Computed values

With r2SCAN on r2SCAN+rVV10 geometries, we obtain for a free-standing (101) film of 8 cation layers cut from polar orthorhombic (Pca21) HfO2 (polar axis c, with 1 × (O replaced by 2 Cl) on each face per 36 Å² cell, faces named by its polarization as cut) (remark: not checked against measurements; the film left that phase as it relaxed, and what it became depends on the search) a slab excess energy over the bulk crystal and isolated HCl and H₂O at 0 K, divided by the combined area of both faces of 0.679 J m⁻², a relative energy ΔE with the bulk m-phase (P21/c) and isolated HCl and H₂O at 0 K as reference states of 254.6 meV per cation, a total-energy change per oxygen atom of the bare film replaced by 2 Cl, with uptake of HCl and release of H₂O (exothermic if negative) of -3.223 eV and a vacuum level step across the film (positive-polarization side minus negative-polarization side) of -0.01 eV.